Relaxed structures from a DFT study of these cases:
- an O vacancy with added F near the interface of Al2O3 on Ge(001)
- an O vacancy near the interface of Al2O3 on Ge(001)

They can include metastable forms and reference structures, such as a clean host or a free molecule. Learned potentials proposed many of the starting structures, and made any amorphous part.

A periodic cell (Al52FGe96H4O89, charge -3), relaxed in r2SCAN:
242
Lattice="11.3521 0 0 0 11.3521 0 0.9681 0.4424 29.8057" pbc="T T T"
O 8.532 8.777 0.078
Ge 5.066 10.577 0.441
Ge 2.101 1.978 0.508
Ge 4.424 4.242 0.468
Ge 7.513 1.425 0.703
Ge 10.622 4.881 0.743
Ge 1.097 6.548 0.812
Ge 7.487 7.463 0.845
Ge 9.901 9.725 0.882
Ge 3.382 0.322 1.876
Ge 6.002 2.94 1.908
Ge 0.329 3.026 1.907
Ge 3.107 5.746 1.947
Ge 5.864 8.807 2.003
Ge 8.876 5.859 2.101
Ge 0.268 8.479 2.068
Ge 8.804 0.07 2.209
Ge 1.796 10.118 3.218
Ge 4.501 7.247 3.339
Ge 10.329 1.553 3.393
Ge 7.373 4.404 3.366
Ge 4.676 1.587 3.491
Ge 1.797 4.299 3.455
Ge 10.226 7.229 3.623
Ge 7.38 9.996 3.561
Ge 0.403 0.12 4.768
Ge 8.838 2.966 4.781
Ge 5.968 5.84 4.778
Ge 3.115 8.669 4.765
Ge 6.021 0.126 4.916
Ge 3.204 2.938 4.895
Ge 0.355 5.739 4.869
Ge 8.817 8.639 4.987
Ge 1.741 7.229 6.248
Ge 4.561 10.034 6.241
Ge 1.785 1.498 6.268
Ge 7.466 1.554 6.282
Ge 10.261 4.342 6.254
Ge 4.6 4.413 6.257
Ge 7.385 7.179 6.298
Ge 10.305 10.1 6.259
Ge 8.888 0.136 7.697
Ge 0.338 2.921 7.657
Ge 6.018 2.973 7.67
Ge 3.168 5.808 7.67
Ge 8.841 5.759 7.671
Ge 0.321 8.634 7.672
Ge 5.978 8.628 7.677
Ge 3.188 11.438 7.688
Ge 4.612 1.521 9.099
Ge 10.309 1.538 9.123
Ge 1.758 4.343 9.087
Ge 7.45 4.351 9.105
Ge 4.579 7.216 9.097
Ge 10.254 7.19 9.09
Ge 1.762 10.035 9.084
Ge 7.433 10.041 9.084
Ge 3.157 2.896 10.528
Ge 8.871 2.941 10.522
Ge 11.674 5.749 10.5
Ge 6.013 5.785 10.472
Ge 3.149 8.614 10.502
Ge 8.828 8.598 10.508
Ge 0.41 11.485 10.511
Ge 6.04 11.467 10.525
Ge 10.314 10.042 11.826
Ge 4.614 4.358 11.865
Ge 1.754 7.168 11.909
Ge 4.524 10.082 11.894
Ge 7.485 1.529 11.964
Ge 10.306 4.306 11.966
Ge 7.387 7.173 11.953
Ge 1.767 1.503 12.065
Ge 5.978 2.938 13.322
Ge 3.105 5.639 13.287
Ge 8.848 5.722 13.336
Ge 5.899 8.64 13.279
Ge 11.695 8.643 13.264
Ge 9.012 11.455 13.306
Ge 11.713 2.939 13.501
Ge 3.236 11.446 13.492
Ge 7.432 10.056 14.539
Ge 4.49 7.13 14.679
Ge 10.253 7.232 14.66
Ge 7.528 4.202 14.805
Ge 1.603 10.052 14.842
Ge 4.565 1.69 14.9
Ge 2.074 4.091 14.933
Ge 10.447 1.315 15.002
Ge 6.614 0.591 15.784
Ge 11.857 5.79 15.772
Ge 6.277 5.984 15.927
Ge 8.572 8.489 15.973
Ge 8.469 2.263 16.095
Ge 2.78 8.303 16.085
Ge 11.027 10.569 16.41
O 7.43 7.199 16.674
O 1.464 7.083 16.832
H 11.054 5.224 16.977
H 6.399 11.484 17.232
O 9.044 9.367 17.412
Ge 4.271 1.805 17.534
O 3.538 9.049 17.453
O 5.864 3.106 17.61
F 1.63 1.767 17.653
O 5.68 5.874 17.678
O 3.401 3.509 17.757
O 8.639 2.475 17.926
O 11.585 10.676 18.061
O 6.43 9.141 18.206
Al 4.849 4.404 18.268
Al 6.55 7.334 18.498
Al 1.767 3.191 18.581
Al 0.947 6.731 18.566
Al 4.726 9.153 18.664
Al 6.986 2.472 18.904
O 1.725 5.149 18.854
O 11.338 3.177 19.022
Al 8.277 9.314 19.01
O 5.729 1.312 19.328
O 10.684 6.202 19.34
O 8.055 7.524 19.417
O 1.251 8.206 19.376
Al 9.837 2.271 19.501
Al 11.655 9.656 19.466
O 5.011 7.665 19.58
O 4.419 4.78 19.896
O 9.982 9.116 19.893
O 4.415 10.386 19.906
O 8.159 1.779 20.137
O 6.868 3.839 20.081
Al 11.093 4.609 20.104
O 7.655 10.609 20.066
Al 5.989 11.252 20.23
O 2.451 3.069 20.287
Al 9.711 7.394 20.344
Al 2.69 4.927 20.377
O 10.279 0.718 20.568
O 9.659 3.756 20.691
O 1.33 10.663 20.716
Al 3.069 10.476 21.079
Al 5.634 4.441 21.21
O 2.958 6.542 21.166
Al 8.56 0.345 21.274
O 0.991 5.001 21.316
Al 4.498 7.496 21.272
Al 8.114 3.209 21.357
Al 11.622 0.444 21.647
O 5.61 6.146 21.75
O 11.104 7.394 21.743
Al 2.7 2.413 21.895
Al 1.349 6.654 21.912
O 8.724 6.959 21.852
O 3.404 0.657 22.024
O 3.497 9.002 22.01
O 6.178 11.483 22.001
O 4.544 3.31 22.1
O 6.228 8.526 22.142
O 0.95 1.895 22.345
Al 7.032 6.976 22.331
O 8.556 1.761 22.451
O 7.217 4.279 22.462
O 8.482 10.391 22.662
Al 4.854 0.605 23.079
Al 9.991 7.119 23.076
Al 6.737 9.913 23.095
O 11.244 10.909 23.16
O 2.545 3.27 23.523
O 1.648 6.763 23.59
Al 4.268 3.483 23.841
Al 3.829 9.082 23.764
O 5.076 10.394 23.909
Al 0.855 2.702 24.044
O 7.351 6.477 24.015
Al 9.719 10.286 23.965
Al 8.78 1.881 24.149
Al 7.087 4.608 24.176
O 9.955 8.485 24.19
O 4.799 1.844 24.325
O 10.335 5.81 24.262
O 10.242 2.895 24.384
O 4.406 7.62 24.409
O 5.269 4.791 24.576
O 2.557 10.035 24.64
Al 1.018 10.933 24.561
O 7.334 2.769 24.655
Al 12.087 5.947 24.724
O 7.134 9.172 24.844
O 8.995 11.645 24.959
O 1.287 1.252 25.065
O 0.819 4.253 25.174
Al 9.91 4.389 25.385
Al 7.632 7.527 25.396
Al 4.899 6.374 25.456
O 11.193 10.087 25.589
O 8.141 4.723 25.728
Al 10.7 8.281 25.947
Al 5.158 1.501 26.062
O 6.561 0.416 26.192
O 11.997 6.996 26.152
Al 6.41 10.015 26.28
Al 7.285 3.254 26.398
O 9.033 7.675 26.435
Al 3.235 10.16 26.361
O 3.711 0.594 26.453
O 6.331 6.931 26.491
O 2.753 3.114 26.625
O 3.769 5.901 26.73
Al 8.387 11.73 26.719
Al 2.116 1.457 26.763
O 5.613 3.011 26.851
Al 0.9 3.849 26.952
O 10.434 4.04 27.042
O 2.751 8.518 26.953
O 4.87 9.62 26.962
O 8.453 2.17 27.058
O 1.689 10.984 27.225
Al 2.136 6.844 27.268
O 7.918 10.004 27.322
Al 11.265 10.592 27.438
O 9.994 0.418 27.538
O 11.944 2.185 27.512
Al 3.475 4.351 27.591
O 10.714 8.929 27.666
Al 10.139 2.287 27.794
O 1.773 5.095 27.847
Al 8.98 8.711 27.969
Al 6.404 6.849 28.293
Al 3.876 8.625 28.427
O 6.288 5.205 28.872
O 8 7.496 28.91
H 5.593 10.509 28.901
O 2.636 1.379 28.967
O 2.541 7.34 28.964
Al 2.137 11.065 28.996
O 5.235 7.795 29.072
H 11.011 5.066 29.172
O 3.977 3.8 29.329
O 11.77 10.827 29.302
O 3.295 9.936 29.439
O 9.687 2.583 29.483
O 7.371 0.738 29.667

A periodic cell (Al52FGe96H4O89, charge +1), relaxed in HSE06:
242
Lattice="11.3521 0 0 0 11.3521 0 0.9681 0.4424 29.8057" pbc="T T T"
O 8.544 8.716 0.087
Ge 2.068 1.958 0.524
Ge 4.388 4.217 0.481
Ge 5.034 10.54 0.482
Ge 7.476 1.408 0.696
Ge 10.619 4.86 0.774
Ge 1.088 6.538 0.817
Ge 7.477 7.431 0.843
Ge 9.89 9.697 0.866
Ge 3.364 0.31 1.909
Ge 5.983 2.924 1.926
Ge 0.34 3.027 1.96
Ge 3.099 5.739 1.959
Ge 5.876 8.786 2.031
Ge 8.869 5.843 2.125
Ge 0.262 8.471 2.077
Ge 8.804 0.06 2.19
Ge 1.789 10.101 3.238
Ge 10.328 1.53 3.404
Ge 7.369 4.383 3.387
Ge 4.506 7.228 3.357
Ge 4.667 1.577 3.52
Ge 1.809 4.303 3.487
Ge 10.226 7.22 3.638
Ge 7.395 9.991 3.567
Ge 0.407 0.113 4.801
Ge 8.849 2.95 4.796
Ge 5.975 5.829 4.806
Ge 3.126 8.661 4.782
Ge 6.035 0.114 4.927
Ge 3.211 2.937 4.929
Ge 0.362 5.736 4.889
Ge 8.822 8.633 5.004
Ge 1.79 1.499 6.305
Ge 7.481 1.537 6.298
Ge 10.275 4.331 6.27
Ge 4.616 4.403 6.294
Ge 1.756 7.218 6.267
Ge 7.396 7.173 6.325
Ge 4.583 10.02 6.254
Ge 10.312 10.082 6.285
Ge 8.904 0.127 7.731
Ge 0.345 2.928 7.699
Ge 6.05 2.963 7.692
Ge 8.864 5.748 7.687
Ge 3.188 5.809 7.707
Ge 0.343 8.625 7.696
Ge 5.987 8.618 7.71
Ge 3.222 11.434 7.696
Ge 4.646 1.512 9.116
Ge 7.486 4.333 9.125
Ge 1.78 4.35 9.128
Ge 10.28 7.172 9.111
Ge 1.81 10.021 9.083
Ge 7.446 10.029 9.119
Ge 10.323 1.526 9.165
Ge 4.607 7.2 9.151
Ge 3.208 2.899 10.544
Ge 6.061 5.753 10.502
Ge 3.167 8.616 10.541
Ge 8.846 8.575 10.53
Ge 0.471 11.469 10.502
Ge 8.887 2.932 10.575
Ge 0.36 5.775 10.555
Ge 6.074 11.477 10.575
Ge 10.367 10.038 11.793
Ge 4.629 4.362 11.907
Ge 4.575 10.065 11.934
Ge 10.325 4.318 11.99
Ge 7.419 7.144 11.979
Ge 1.775 7.213 11.989
Ge 1.801 1.515 12.052
Ge 7.494 1.535 12.053
Ge 3.15 5.672 13.317
Ge 5.942 8.605 13.306
Ge 11.642 8.662 13.334
Ge 9.099 11.428 13.282
Ge 5.998 2.997 13.44
Ge 8.881 5.711 13.384
Ge 0.467 3.006 13.479
Ge 3.206 11.402 13.512
Ge 7.642 9.893 14.461
Ge 4.561 7.104 14.729
Ge 10.343 7.14 14.745
Ge 4.901 1.282 14.869
Ge 10.463 1.464 14.916
Ge 2.219 4.036 14.917
Ge 7.561 4.226 14.894
Ge 1.733 9.962 14.889
Ge 6.921 0.338 15.834
Ge 0.638 5.688 15.797
Ge 6.324 5.996 16.039
Ge 8.508 2.262 16.119
Ge 8.699 8.427 16.054
Ge 2.861 8.222 16.163
Ge 0.555 11.483 16.514
O 7.478 7.223 16.709
O 1.568 7 16.831
H 11.149 5.137 16.983
H 6.589 11.224 17.235
Ge 4.686 2.076 17.282
F 1.653 1.745 17.429
O 6.035 3.301 17.363
O 9.052 9.478 17.374
O 3.502 9.131 17.48
O 5.707 5.947 17.759
O 8.679 2.444 17.947
O 3.612 3.328 17.976
O 11.545 10.869 18.053
O 6.375 9.185 18.178
Al 5.096 4.446 18.547
Al 1.812 3.147 18.617
Al 0.936 6.731 18.554
Al 6.543 7.421 18.551
Al 4.695 9.188 18.694
O 5.669 1.346 18.781
Al 7.044 2.598 18.802
O 1.666 5.079 18.818
O 11.353 3.089 18.995
Al 8.313 9.401 18.981
O 1.182 8.287 19.197
O 10.679 6.218 19.31
O 8.067 7.625 19.405
Al 11.624 9.73 19.413
Al 9.811 2.249 19.528
O 4.996 7.729 19.617
O 6.467 3.995 19.729
O 4.363 10.525 19.824
O 9.977 9.182 19.868
O 7.594 10.747 19.922
Al 11.103 4.601 20.023
O 4.257 4.905 19.979
Al 5.927 11.414 20.006
O 7.972 1.968 20.205
O 2.392 3.06 20.31
Al 9.713 7.441 20.333
Al 2.574 4.954 20.408
O 10.133 0.754 20.551
O 9.646 3.773 20.629
O 1.278 10.721 20.67
O 2.824 6.629 21.109
Al 3.032 10.531 21.061
Al 5.536 4.457 21.225
Al 8.272 0.39 21.34
O 0.925 5.017 21.291
Al 4.411 7.488 21.273
Al 8.269 3.171 21.531
Al 11.504 0.463 21.628
O 6.205 0.568 21.673
O 11.059 7.433 21.728
O 5.547 6.157 21.763
O 8.704 6.922 21.802
Al 2.629 2.39 21.917
Al 1.272 6.665 21.937
O 3.396 0.689 21.978
O 3.496 9.048 21.954
O 4.516 3.276 22.098
O 6.257 8.51 22.134
O 0.883 1.889 22.336
O 7.158 4.259 22.32
Al 7.011 6.955 22.293
O 8.657 1.744 22.508
O 8.342 10.415 22.687
Al 4.95 0.735 22.908
Al 9.938 7.111 23.065
O 11.202 10.892 23.128
Al 6.763 9.724 23.254
O 2.503 3.26 23.512
O 1.62 6.73 23.589
Al 3.869 9.163 23.708
O 5.17 10.476 23.666
Al 4.225 3.463 23.849
Al 9.694 10.28 23.941
O 7.354 6.443 23.965
Al 0.814 2.698 24.058
Al 7.04 4.598 24.113
Al 8.793 1.863 24.232
O 10.308 5.808 24.239
O 9.877 8.485 24.165
O 4.799 1.831 24.284
O 10.226 2.905 24.388
O 4.417 7.688 24.374
O 5.231 4.806 24.516
Al 1.009 10.922 24.531
O 7.317 2.79 24.557
O 2.592 10.071 24.602
Al 12.054 5.94 24.732
O 7.073 9.081 24.924
O 1.256 1.239 25.042
O 8.981 11.6 24.954
O 12.138 4.25 25.175
Al 9.884 4.398 25.387
Al 4.835 6.396 25.426
Al 7.611 7.418 25.422
O 11.191 10.06 25.55
O 8.103 4.722 25.674
Al 10.664 8.275 25.933
Al 5.146 1.456 26.024
O 11.96 6.998 26.14
O 6.55 11.714 26.171
Al 7.262 3.243 26.328
O 3.682 0.594 26.438
O 9.012 7.633 26.436
Al 6.4 9.97 26.366
Al 3.198 10.159 26.359
O 6.284 6.87 26.485
O 2.716 3.12 26.638
Al 2.084 1.458 26.739
O 3.702 5.899 26.691
Al 8.372 11.691 26.708
O 5.619 2.964 26.789
O 8.469 2.15 26.903
Al 12.211 3.85 26.954
O 10.397 4.048 27.04
O 2.707 8.524 26.956
O 4.827 9.616 26.955
O 1.66 10.99 27.208
Al 2.09 6.853 27.266
O 7.907 9.979 27.354
Al 11.239 10.584 27.418
O 11.904 2.18 27.478
O 9.964 11.756 27.53
Al 3.402 4.372 27.606
O 10.676 8.929 27.636
Al 10.104 2.276 27.756
O 1.722 5.104 27.854
Al 8.963 8.67 27.974
Al 6.361 6.822 28.298
Al 3.832 8.621 28.43
O 6.232 5.189 28.888
O 7.967 7.471 28.922
O 2.569 1.376 29.001
O 2.511 7.33 28.968
H 5.551 10.454 28.954
Al 2.103 11.057 28.98
O 5.202 7.793 29.052
H 10.998 5.001 29.215
O 11.742 10.791 29.284
O 9.58 2.574 29.421
O 3.933 3.781 29.359
O 3.259 9.936 29.439
O 7.311 0.719 29.717

A periodic cell (Al52FGe96H4O89, net moment 1 μB), relaxed in HSE06:
242
Lattice="11.3521 0 0 0 11.3521 0 0.9681 0.4424 29.8057" pbc="T T T"
O 8.539 8.712 0.08
Ge 2.064 1.959 0.517
Ge 4.384 4.216 0.477
Ge 5.026 10.535 0.473
Ge 7.467 1.402 0.69
Ge 10.609 4.85 0.761
Ge 1.078 6.528 0.812
Ge 7.47 7.426 0.837
Ge 9.885 9.691 0.863
Ge 3.351 0.299 1.9
Ge 5.97 2.912 1.919
Ge 0.324 3.014 1.949
Ge 3.085 5.724 1.958
Ge 5.862 8.774 2.022
Ge 8.856 5.828 2.114
Ge 0.248 8.455 2.072
Ge 8.788 0.046 2.184
Ge 1.774 10.084 3.228
Ge 4.491 7.214 3.349
Ge 10.311 1.514 3.394
Ge 7.355 4.368 3.378
Ge 4.651 1.562 3.513
Ge 1.79 4.285 3.481
Ge 10.21 7.202 3.631
Ge 7.378 9.976 3.561
Ge 0.384 0.087 4.785
Ge 8.828 2.929 4.787
Ge 5.955 5.807 4.795
Ge 3.106 8.64 4.774
Ge 6.013 0.094 4.922
Ge 3.187 2.914 4.924
Ge 0.341 5.714 4.885
Ge 8.801 8.611 4.996
Ge 4.559 9.995 6.247
Ge 1.762 1.464 6.289
Ge 7.46 1.515 6.292
Ge 10.252 4.303 6.263
Ge 4.594 4.38 6.284
Ge 7.373 7.147 6.314
Ge 1.736 7.194 6.262
Ge 10.291 10.059 6.277
Ge 0.317 2.886 7.684
Ge 6.02 2.935 7.686
Ge 8.834 5.718 7.676
Ge 3.163 5.778 7.702
Ge 0.317 8.595 7.689
Ge 5.961 8.587 7.698
Ge 3.187 11.401 7.685
Ge 8.878 11.451 7.724
Ge 4.606 1.479 9.101
Ge 1.756 4.297 9.107
Ge 7.454 4.307 9.119
Ge 10.253 7.135 9.097
Ge 4.582 7.17 9.145
Ge 1.779 9.988 9.083
Ge 7.415 9.998 9.106
Ge 10.294 1.495 9.163
Ge 3.176 2.856 10.542
Ge 6.028 5.721 10.505
Ge 11.683 5.712 10.52
Ge 8.817 8.541 10.51
Ge 3.138 8.575 10.539
Ge 0.438 11.434 10.505
Ge 8.847 2.9 10.568
Ge 6.03 11.441 10.552
Ge 10.325 9.996 11.784
Ge 4.599 4.317 11.91
Ge 1.749 7.126 11.949
Ge 4.542 10.035 11.932
Ge 7.442 1.494 12.027
Ge 10.301 4.273 11.98
Ge 7.396 7.115 11.973
Ge 1.773 1.477 12.062
Ge 3.117 5.614 13.328
Ge 5.912 8.571 13.302
Ge 11.628 8.574 13.264
Ge 9.05 11.411 13.253
Ge 5.973 2.957 13.444
Ge 8.858 5.673 13.373
Ge 11.746 2.933 13.488
Ge 3.158 11.34 13.526
Ge 7.595 9.893 14.448
Ge 4.541 7.058 14.728
Ge 10.319 7.114 14.722
Ge 1.634 9.875 14.837
Ge 4.848 1.267 14.893
Ge 10.479 1.312 14.913
Ge 2.146 3.984 14.922
Ge 7.558 4.183 14.895
Ge 6.889 0.34 15.837
Ge 0.599 5.669 15.812
Ge 6.339 5.984 16.034
Ge 8.694 8.441 16.021
Ge 8.549 2.213 16.097
Ge 2.834 8.204 16.126
Ge 0.732 11.48 16.52
O 7.484 7.23 16.691
O 1.54 6.987 16.832
H 11.12 5.13 17.007
H 6.57 11.212 17.235
Ge 4.665 2.141 17.298
O 6.064 3.327 17.37
O 3.495 9.094 17.45
O 9.04 9.473 17.353
O 5.731 5.974 17.764
O 8.707 2.446 17.935
F 1.999 1.629 17.969
O 3.664 3.463 17.984
O 11.532 10.784 17.994
O 6.363 9.203 18.159
Al 6.556 7.45 18.536
Al 5.127 4.492 18.567
Al 0.951 6.753 18.563
Al 1.892 3.185 18.712
Al 4.681 9.191 18.67
O 5.668 1.381 18.789
Al 7.063 2.617 18.786
O 1.691 5.126 18.876
O 11.401 3.13 19.008
Al 8.336 9.421 18.965
O 1.217 8.286 19.25
O 10.688 6.246 19.314
O 8.072 7.653 19.407
Al 11.647 9.739 19.392
Al 9.849 2.28 19.504
O 5.01 7.754 19.624
O 6.499 4.013 19.742
O 4.368 10.536 19.804
O 9.992 9.203 19.856
O 7.609 10.766 19.903
Al 11.14 4.638 20.032
O 4.295 4.955 20.011
Al 5.934 11.425 19.981
O 7.992 1.987 20.194
Al 9.726 7.471 20.327
O 2.442 3.16 20.398
O 10.155 0.787 20.547
Al 2.61 5.022 20.459
O 9.673 3.797 20.621
O 1.291 10.741 20.669
Al 3.045 10.56 21.044
Al 5.567 4.479 21.237
O 2.867 6.672 21.176
Al 8.29 0.418 21.313
O 0.932 5.087 21.323
Al 4.459 7.529 21.291
Al 8.289 3.195 21.508
Al 11.526 0.485 21.619
O 6.218 0.566 21.659
O 11.067 7.492 21.733
O 5.576 6.177 21.787
O 8.723 6.948 21.803
Al 1.285 6.737 21.944
O 3.416 0.713 21.976
Al 2.66 2.412 21.951
O 3.519 9.092 21.958
O 4.574 3.283 22.128
O 6.26 8.527 22.138
O 7.197 4.285 22.326
Al 7.037 6.977 22.295
O 0.91 1.905 22.351
O 8.665 1.766 22.497
O 8.355 10.435 22.674
Al 4.972 0.76 22.898
Al 9.956 7.138 23.064
O 11.212 10.917 23.128
Al 6.774 9.754 23.242
O 2.534 3.279 23.54
O 1.597 6.808 23.608
Al 3.882 9.195 23.708
O 5.187 10.503 23.673
Al 4.261 3.476 23.866
Al 9.701 10.302 23.927
O 7.375 6.466 23.969
Al 0.833 2.715 24.064
Al 7.063 4.621 24.111
Al 8.804 1.881 24.217
O 10.312 5.828 24.241
O 9.881 8.509 24.17
O 4.815 1.836 24.294
O 10.238 2.92 24.391
O 4.423 7.716 24.378
O 5.255 4.829 24.529
Al 1.018 10.943 24.53
O 7.329 2.806 24.555
O 2.602 10.096 24.607
Al 12.055 5.965 24.731
O 7.084 9.103 24.916
O 8.989 11.619 24.948
O 1.265 1.258 25.054
O 12.148 4.273 25.174
Al 9.893 4.414 25.385
Al 4.845 6.419 25.424
Al 7.622 7.443 25.42
O 11.205 10.077 25.553
O 8.114 4.736 25.677
Al 10.67 8.294 25.932
Al 5.154 1.463 26.029
O 11.959 7.009 26.152
O 6.559 11.727 26.176
Al 7.269 3.255 26.323
O 9.021 7.646 26.437
Al 6.407 9.983 26.36
Al 3.205 10.173 26.361
O 3.69 0.607 26.451
O 6.292 6.893 26.482
O 2.72 3.134 26.643
O 3.709 5.915 26.688
Al 8.379 11.705 26.702
Al 2.093 1.47 26.757
O 5.626 2.975 26.788
O 8.472 2.163 26.908
Al 12.218 3.864 26.953
O 10.404 4.062 27.039
O 2.712 8.537 26.958
O 4.835 9.626 26.951
O 1.665 10.999 27.212
Al 2.093 6.867 27.264
O 7.915 9.989 27.349
Al 11.244 10.597 27.414
O 9.971 0.418 27.526
O 11.908 2.196 27.487
Al 3.407 4.388 27.605
O 10.68 8.945 27.635
Al 10.107 2.29 27.758
O 1.729 5.118 27.853
Al 8.967 8.679 27.974
Al 6.36 6.83 28.293
Al 3.832 8.628 28.432
O 6.223 5.197 28.883
O 7.966 7.473 28.912
H 5.552 10.453 28.94
O 2.572 1.378 28.987
O 2.51 7.34 28.968
O 5.202 7.801 29.049
Al 2.102 11.06 28.983
H 10.992 4.995 29.2
O 11.742 10.798 29.287
O 9.576 2.576 29.423
O 3.93 3.783 29.352
O 3.261 9.942 29.442
O 7.305 0.714 29.706
